r2SCAN+rVV10 gives a vacancy of B beside an adatom of H in free-standing monolayer h-BN (remark: not checked against measurements) a formation energy when neutral (from H2 gas and α-B) of 7.30 eV.
LAK on r2SCAN geometries predicts that an O atom (bonded to 1 In and 2 Ga; 3.85 Å from the defect) at interstitial H (charge +1; as a hydroxyl; nearest metals Ga at 2.3 Å, Zn at 2.4 Å, Ga at 2.5 Å, Zn at 2.7 Å and Ga at 2.9 Å) in amorphous In-Ga-Zn-O (In:Ga:Zn = 1:2:1) (remark: such values missed their lab check; a learned potential made the glass) has a quadrupole coupling C_Q of ¹⁷O of 4.38 MHz.
HSE06 on r2SCAN+rVV10 geometries gives manganese-doped HfO$_2$ in the polar Pca2_1 phase, Mn on 6.25% of cation sites with compensating V_O on 3.12% of O sites (stress-free, single Hf$_{30}$Mn$_2$O$_{62}$ special quasirandom structure, lowest-barrier path found without constraints for polarization reversal in 32 formula units) a theoretical band gap (at the transition state) of 3.69 eV.
DFT (PBEsol) predicts that an SnS-type monolayer of GeS (at -2% strain along the zigzag axis with the other axis held, uniform polarization reversal at fixed lattice) (remark: not checked against measurements) has a switching barrier of 96.47 meV per 4-atom cell.
HSE06 on r2SCAN geometries predicts that an In atom (bonded to 5 O; 4.00 Å from the defect) at an O vacancy holding one H (charge +1; as H on metal; the missing O was bonded to 3 Ga; nearest metals Ga at 1.8 Å, Ga at 2.0 Å, Ga at 2.1 Å, Ga at 2.8 Å and Ga at 3.4 Å) in amorphous In-Ga-Zn oxide (In:Ga:Zn = 1:4:1) (remark: such values missed their lab check, which had only other elements; a learned potential made the glass) has a quadrupole coupling C_Q of ¹¹⁵In of -295 MHz.
rev-vdW-DF2//r2SCAN+rVV10 predicts that the etch step (*Si)2SiBr2 → the surface without it + SiBr2(g) (SiBr2 leaving; once the site has reacted with 1 HBr) on Si(111) with a full layer of Br, one on each top Si atom (cell area 1.15 nm²) (remark: r2SCAN+rVV10 missed its lab check on desorption; includes the strain of a crowded layer; other bonds change too) has a reaction energy (to the separated products) of 0.40 eV and a desorption energy of the gaseous product of 0.44 eV.
r2SCAN ΔSCF on r2SCAN+rVV10 geometries gives a C atom (bonded to H, N and C; one of 2 alike) of intact adsorbed pyridine on dehydrated a-SiO$_2$ (strained, exposed Si sites, 1.4 free OH nm⁻²) (surface coverage 0.69 nm⁻²) (remark: not checked against measurements; one small patch, and a learned potential made the glass; the surface is metastable, as it has a lower form; less sure, as electrons probably drifted into a level that the hole pulls down) a core-level C 1s binding-energy shift (relative to C bonded to H, N and C in gaseous pyridine) of 1.36 eV and a final-state (screening) part of the C 1s shift (relative to C bonded to H, N and C in gaseous pyridine) of -0.89 eV.
LAK on r2SCAN geometries gives an O atom (bonded to 2 In and 1 Ga; 2.84 Å from the defect) at an O vacancy holding one H (charge -1; as H on metal; the missing O was bonded to 2 Ga and 1 Zn; nearest metals Zn at 1.7 Å, Ga at 1.7 Å, Ga at 2.9 Å, Ga at 3.5 Å and In at 3.8 Å) in low-density amorphous InGaZnO$_4$ (4.75 g/cm³) (remark: such values missed their lab check; a learned potential made the glass; metals trap two of the electrons, and in HSE06 such forms are almost never as stable as charge +1) a quadrupole coupling C_Q of ¹⁷O of 5.17 MHz.
HSE06-D3(BJ)//r2SCAN+rVV10 gives the reaction O-H* + Ru(EtCp)2 → O-Ru(EtCp)* + EtCpH (Ru(EtCp)2 = bis(ethylcyclopentadienyl)ruthenium) at a full inhibitor layer of bis(dimethylamino)dimethylsilane (bound by SiMe2(NMe2)2 + H* → SiC4H12N* + C2H7N; 2.3 per nm²) on hydroxylated monoclinic ZrO2(-111), with 4.5 bridging OH per nm² (1.33 nm² cell) (remark: not checked against measurements; from a constrained structure, not a true saddle; its electronic state is in doubt; the reference layer relaxed to a lower form) a transition-state energy (relative to the separated reactants) of 6.30 eV, an activation barrier (from the adsorbed state) of 6.95 eV and a shift of the transition-state energy by the inhibitor (inhibited less uninhibited surface, each at its best site) of 5.52 eV.
r2SCAN meta-GGA predicts that oxygen vacancy near the a-SiO$_2$/a-InGaZnO$_4$ interface (model 2) (at a depth of 1.7 Å in amorphous SiO$_2$ from interface 1, 2-fold coordinated by Si, E$_F$ = E$_{VBM}$ of a-InGaZnO$_4$, relative to molecular O$_2$) (remark: one site in one model; not checked against measurements) has a formation energy (charge 0) of 5.93 eV.
B3LYP-D4/C-PCM with 12 explicit outer waters gives H$_2$S in water (singlet; ligand, in any protonation state: sulfide) a mean number of hydrogen bonds donated to the outer waters of 0.7 and a mean number of hydrogen bonds accepted from the outer waters of 1.
LAK ΔSCF on r2SCAN geometries predicts that a Zn atom (neighbours O at 2.04, 2.06, 2.06, 2.15 and 2.17 Å; nearest metal Zn at 2.66 Å) in amorphous In-Zn oxide (In:Zn = 1:3) (defect-free, quenched sample 3) (remark: not checked against measurements; a learned potential made the glass) has a core-level Zn 2p binding-energy shift (relative to its element's mean in the defect-free film) of 0.25 eV.
r2SCAN+rVV10 gives the reaction Si-O + HBr → Si-Br + H-O of one molecule with one Si-O bond in OSG network (SiCOH) of composition Si$_{27}$C$_{18}$O$_{45}$H$_{54}$ with 1.5 silicon atoms per CH3 group (one 1.63 Å bond screened for a low transition-state energy, first shell of attacked Si: 3 O and 1 C, of leaving O: 2 Si at 140° from the bond, results at the product geometry) (remark: the glass is a bond-switching model) a distance from the attacked Si to the leaving O of 4.08 Å, a distance from the attacked Si to the molecule's Br of 2.22 Å, a distance from the molecule's Br to the transferred H of 2.98 Å and a distance from the leaving O to the transferred H of 0.97 Å.
transition-state theory on optB88-vdW//r2SCAN+rVV10 gives the reaction MoO2Cl2 → MoOCl2* + O* at a full inhibitor layer of butanal (bound by butanal → C4H7O* + ½ H2; 4.0 per nm²) on bare W(110) (1.48 nm² cell, gas at 10 Pa) (remark: not checked against measurements; the inhibitors move aside, over an unknown barrier; with estimated vibrations) a log10 of the reverse rate constant in s⁻¹ (400 °C) of 9.8 and a log10 of the forward rate per site in s⁻¹, ignoring the reverse reaction (400 °C) of 4.2.
r2SCAN ΔSCF on r2SCAN+rVV10 geometries predicts that a surface Ru atom (bonded to 9 Ru, and to Al of the adsorbate; level with the adsorbate-free surface's top heavy atom) beside intact adsorbed AlCl3 on adsorbate-free Ru(0001) (surface coverage 0.99 nm⁻²) (remark: its lab check passed, but had no case like this; at best metastable, as a reacted form is lower) has a core-level Ru 3d5/2 binding energy (from the Fermi level, calibrated to one measured line) of 279.53 eV, a core-level Ru 3d5/2 binding-energy shift (relative to the substrate's own line) of -0.47 eV, an initial-state part of the Ru 3d5/2 shift (relative to the substrate's own line) of -0.47 eV and a final-state (screening) part of the Ru 3d5/2 shift (relative to the substrate's own line) of 0.00 eV.
rev-vdW-DF2//r2SCAN+rVV10 predicts that the reaction Ru(tmm)(CO)3 → Ru(tmm)(CO)2* + CO (Ru(tmm)(CO)3 = tricarbonyl(trimethylenemethane)ruthenium) at a full inhibitor layer of 3-hexyne (bound by hexyne + H* → C6H11*; 2.8 per nm²) on Cu$_2$O(100) surface bearing 5.6 bridging OH groups per nm², representing the native oxide of copper (supercell area of 1.43 nm²) (remark: not checked against measurements; a higher saddle may lie on the way; an unconfirmed saddle) has a transition-state energy (relative to the separated reactants) of 2.42 eV, an activation barrier (from the adsorbed state) of 2.83 eV and a shift of the transition-state energy by the inhibitor (inhibited less uninhibited surface, each at its best site) of 1.50 eV.
scalar-relativistic r2SCAN predicts that an isolated neutral Kr–W atom pair (lowest unrestricted SCF solution located) has a net number of unpaired spins (1.4 Å apart) of 4, a net number of unpaired spins (1.5 Å apart) of 4, a net number of unpaired spins (1.6 Å apart) of 4, a net number of unpaired spins (1.8 Å apart) of 4, a net number of unpaired spins (2 Å apart) of 4 and a net number of unpaired spins (2.2 Å apart) of 6.
transition-state theory on rev-vdW-DF2//r2SCAN+rVV10 predicts that RuO4 adsorbed on a-Al$_2$O$_3$ with a surface OH coverage of 7.2 per nm² (cell footprint 1.11 nm², gas pressure set to 10 Pa) (remark: not checked against measurements; includes a surface proton's move; one patch of a glass that a learned potential made; the slab has a lower form) has a log10 of the equilibrium fractional coverage by the intact molecule, ignoring reactions (250 °C) of -6.2.
optB86b-vdW gives a vdW trilayer of MoSe$_2$ (AbA, bottom), MoSe$_2$ (CaC, middle) and WSe$_2$ (AcA, top) (anion positions in capital letters, lowest plane first, strained to remove the lattice mismatch) (remark: not checked against measurements) a spacing between the facing atomic planes of layers 1 and 2 (from the bottom) of 3.167 Å and a spacing between the facing atomic planes of layers 2 and 3 (from the bottom) of 3.180 Å.
r2SCAN+rVV10 predicts that ferroelectric t-PbTiO$_3$(001) (P4mm) between (001)-oriented platinum plates with no voltage across them (17 cation planes thick, ending in TiO2, fcc Pt strained to fit the film, abrupt single-domain model, with Sn in place of all the outermost cations at its top interface, polarized away from the top interface) (remark: the same calculation in HSE06 missed its lab check) has an electron barrier (interface that the polarization points away from) of 0.72 eV, an electron barrier (interface that the polarization points toward) of 0.54 eV, a hole barrier (interface that the polarization points away from) of 1.33 eV and a hole barrier (interface that the polarization points toward) of 1.50 eV.
rev-vdW-DF2 predicts that the reaction TiCl* → Ti* + Cl* on Si/Ti-terminated C54-TiSi2(131) (axes a < b < c) (remark: this method missed its lab check) has an activation barrier from the adsorbed reactant of 0.82 eV.
DD-r2SCAN predicts that interstitial Ir in 4H-SiC (P63mc) (net spin 1 μB at charge 0 and 0 μB at charge -1) (remark: such values missed their lab check) has an emission width at 0 K (electron capture at charge 0) of 0.34 eV and an emission width at 0 K (hole capture at charge -1) of 0.32 eV.
r2SCAN+rVV10//rev-vdW-DF2 predicts that NH3 adsorbed on Ir(111) precovered with 1.9 (MeCp) per nm² (1.61 nm² cell) (remark: the same calculation in rev-vdW-DF2 missed its lab check on clean surfaces) has an adsorption energy (negative if bound) of -0.96 eV.
LAK on r2SCAN geometries predicts that a Zn atom (bonded to 4 O; 3.54 Å from the defect) at interstitial H (charge -1; as H on metal; nearest metals Zn at 1.7 Å, Zn at 1.7 Å, Zn at 2.8 Å, Ga at 2.8 Å and Zn at 3.1 Å) in non-crystalline Ga-Zn oxide of metal composition Ga:Zn = 1:2 (remark: such values missed their lab check; a learned potential made the glass; usually not the lowest form at this charge) has a quadrupole coupling C_Q of ⁶⁷Zn of -20.0 MHz.